Calculated properties

formula	case	method	remark	result
an O vacancy near the interface of amorphous HfO2 on amorphous SiO2	2.7 Å into the amorphous HfO2 from interface 1	HISS	one site in one model; includes a wider rearrangement of the stack; a lower structure may be missing; the same calculation in HSE06 missed its lab check	defect level (+2/+1) above EV of a-HfO2 4.66 eV
an O vacancy with added 2 H near the interface of amorphous HfO2 on amorphous Al2O3	0.1 Å into the amorphous Al2O3 from interface 1	HSE06	one site in one model; a metastable level; the passivant doesn't stay bonded at the defect; a nearby site is lower; a lower state of another sort isn't counted; this method missed its lab check	defect level (+3/+2) above EV of a-HfO2 0.69 eV